DFT results

crystal & system & theory & remark & result \\
\hline
elementary step RhF6* → RhF5* + F* on the I-precovered (7.6 per nm²) Si-terminated RhSi(011) surface of MnP type, axes b < a < c & cell cross-section 1.58 nm^2 & optB88-vdW//rev-vdW-DF2 & the same calculation in rev-vdW-DF2 missed its lab check on clean surfaces' barriers; the layer rearranges into a higher form than its reference, and a lower one may exist; any barrier to entering the layer is left out & E_TS relative to the gas-phase reactant -4.37 eV \\
HCOOH* to HCO* + OH* conversion on an acac-precovered Ir(111) surface (1.9 acac per nm²) & 1.61 nm² cell, acac: acetylacetonate & RPBE//rev-vdW-DF2 & any barrier to entering the layer is left out & E_TS relative to the gas-phase reactant 0.60 eV \\
HCHO* dissociation to HCO* + H* on CH2CHCHCH2/Ru(0001) with 2.0 CH2CHCHCH2 species/nm² & cell cross-section 1.02 nm^2 & r2SCAN+rVV10//rev-vdW-DF2 & the same calculation in rev-vdW-DF2 missed its lab check on clean surfaces' barriers; any barrier to entering the layer is left out & E_TS relative to the gas-phase reactant -1.56 eV \\
dissociation of adsorbed Al(iPr-amd)(C2H5)2 into adsorbed Al(C2H5)2 and adsorbed iPr-amd on Al-terminated NiAl(100) & iPr-amd: N,N'-diisopropylacetamidinate & rev-vdW-DF2 & this method missed its lab check & E_TS relative to the gas-phase reactant -1.71 eV \\
CH3CH2I* dissociation to CH2CH2I* + H* on N(CH3)2/Mo(110) with 4.5 N(CH3)2 species/nm² & cell cross-section 1.12 nm^2 & rev-vdW-DF2 & this method missed its lab check on clean surfaces' barriers; the layer rearranges into a higher form than its reference, and a lower one may exist; a lower path, on which other bonds change too, may exist; a reactant or product has no intact minimum & E_TS relative to the gas-phase reactant 0.44 eV \\
reaction Ti(N(CH3)2)2Cl2* → Ti(N(CH3)2)Cl2* + N(CH3)2* on Si-terminated C54-TiSi2(111) precovered with 8.8 Si per nm² & cell cross-section 1.36 nm^2 & RPBE//rev-vdW-DF2 & DFT didn't follow the whole path & E_TS relative to the gas-phase reactant 1.18 eV \\
reaction AlH2(dmap)* → AlH2* + dmap* on Al/Cu-terminated θ-CuAl2(101) & dmap: 1-dimethylamino-2-propoxide & r2SCAN+rVV10//rev-vdW-DF2 & the same calculation in rev-vdW-DF2 missed its lab check; the barrier may be far too high, as the path may not begin at the reactant's lowest pose; DFT didn't follow the whole path & E_TS relative to the gas-phase reactant -1.03 eV \\
dissociation of adsorbed H2O2 into OOH* and H* on Rh(111) bearing 1.3 hexafluoroacetylacetonate per nm² & 1.57 nm² cell, hfac: hexafluoroacetylacetonate & optB88-vdW//rev-vdW-DF2 & the same calculation in rev-vdW-DF2 missed its lab check on clean surfaces' barriers; any barrier to entering the layer is left out; only an estimate, as no saddle converged; a reactant or product has no intact minimum & E_TS relative to the gas-phase reactant -0.11 eV \\
the reaction SiH3N(CH3)2* → SiH2N(CH3)2* + H* on Ni/Si-terminated NiSi(111) precovered with 1.9 (Cp) per nm² & 1.54 nm² cell & RPBE//rev-vdW-DF2 & the saddle has no imaginary mode on a rigid slab; any barrier to entering the layer is left out; the saddle is mainly another motion than the bond's breaking & E_TS relative to the gas-phase reactant 0.64 eV \\
fragmentation of the adsorbed aluminum amidinate Al(Me-amd)(C2H5)2 into adsorbed Al(Me-amd)(C2H5) and adsorbed C2H5 on RuAl(110) terminated by a plane of aluminum and ruthenium atoms & Me-amd: N,N'-dimethylacetamidinate & RPBE//rev-vdW-DF2 & - & E_TS relative to the gas-phase reactant 0.54 eV \\
elementary step SiH3N(CH3)2* → N(CH3)2* + SiH3* on Ru/Si-terminated RuSi(110) in the CsCl structure, precovered with 14.4 Si nm⁻² & cell cross-section 0.97 nm^2 & RPBE//rev-vdW-DF2 & - & E_TS relative to the gas-phase reactant 0.94 eV \\
Si3H8* → SiH3SiHSiH3* + H* on the Si-terminated NiSi2(111) surface with 5.2 CH2CHCH2/nm² preadsorbed & cell cross-section 1.15 nm^2 & RPBE//rev-vdW-DF2 & the layer has a lower arrangement that the search missed; the surface itself rearranges; the layer rearranges into a lower form than its reference; the search may have missed a lower arrangement of the layer; the barrier may be too low, as DFT didn't follow the whole path & E_TS relative to the gas-phase reactant 2.20 eV \\
surface reaction SiCl4_ad → SiCl3_ad + Cl_ad on Si-terminated TaSi2(10-12) in the presence of 17.7 coadsorbed Ta per nm² & cell cross-section 1.53 nm^2 & r2SCAN+rVV10//rev-vdW-DF2 & the same calculation in rev-vdW-DF2 missed its lab check on clean surfaces' barriers; the layer has a lower arrangement that the search missed; the surface itself rearranges; the path may rise further; only an estimate, as no saddle converged; further bonds break past the saddle & E_TS relative to the gas-phase reactant -0.91 eV \\
loss of CH3 from adsorbed AlH(CH3)2, giving AlH(CH3)* and CH3*, on Al-terminated Al3Ta(110) already carrying 3.6 N(CH3)2 per nm² & cell cross-section 1.4 nm^2 & optB88-vdW//rev-vdW-DF2 & the same calculation in rev-vdW-DF2 missed its lab check on clean surfaces' barriers; the layer rearranges into a higher form than its reference, and a lower one may exist; any barrier to entering the layer is left out; only an estimate, as no saddle converged & E_TS relative to the gas-phase reactant -0.83 eV \\
H loss from SiH2Cl2* to give SiHCl2* and H* on the Si-terminated (112) facet of tetragonal-phase WSi2 already carrying 12.9 O adatoms per nm² & cell cross-section 1.24 nm^2 & optB88-vdW//rev-vdW-DF2 & the same calculation in rev-vdW-DF2 missed its lab check on clean surfaces' barriers; the barrier may be too high, as the path starts above the reactants' lowest state; the surface itself rearranges; the layer rearranges into a higher form than its reference, and a lower one may exist; may include a further rebuilding of the surface & E_TS relative to the gas-phase reactant 1.40 eV; transition-state destabilisation relative to the clean surface, both energies referenced to the gas (positive = less stable) 1.53 eV \\
splitting of SiH3CH3* into CH3* and SiH3* on the silicon-terminated (110) face of Mo3Si already carrying 7.4 adsorbed bromine atoms per square nanometer & cell cross-section 1.35 nm^2 & RPBE//rev-vdW-DF2 & the top lies below the separated reactants or products & E_TS relative to the gas-phase reactant 2.45 eV \\
loss of CO from adsorbed Co(CO)3(NO), giving Co(CO)2(NO)* and CO*, on Si-terminated CoSi2(111) already carrying 5.4 CH3 per nm² & cell cross-section 1.12 nm^2 & optB88-vdW//rev-vdW-DF2 & the same calculation in rev-vdW-DF2 missed its lab check on clean surfaces' barriers; the surface itself rearranges; any barrier to entering the layer is left out & E_TS relative to the gas-phase reactant -0.52 eV \\
the reaction Al(CH3CH(CH2)CH3)3* → Al(CH3CH(CH2)CH3)2* + CH3CH(CH2)CH3* on Al/Sc-terminated Al3Sc(111) precovered with 2.5 CH3CH(CH2)CH3 per nm² & 2.03 nm² cell & RPBE//rev-vdW-DF2 & any barrier to entering the layer is left out & E_TS relative to the gas-phase reactant 2.56 eV \\